Simulation summary

DFT-r2SCAN gives the hafnium iridium boride Hf3Ir5B2 (space group P4/mbm, tetragonal) a λ_dip (reflectance) of 540 nm and a reflectance at the dip minimum of 45 %.

DFT-r2SCAN predicts that intermetallic Hf2In5 (space group P4/mbm, tetragonal) has a λ_dip (reflectance) of 440 nm and a reflectance at the dip minimum of 51 %.